First-principles data

According to LAK on r²SCAN geometries, a Zn atom (bonded to 4 O; 3.05 Å from the defect) at interstitial H (charge +1; as a hydroxyl; nearest metals Zn at 2.3 Å, In at 2.7 Å, In at 2.7 Å, In at 2.8 Å and Zn at 3.0 Å) in amorphous InGaZnO$_4$ cooled from the melt at 3 K/ps (remark: such values missed their lab check; a learned potential made the glass) has a ⁶⁷Zn quadrupolar coupling constant C_Q of 28.9 MHz.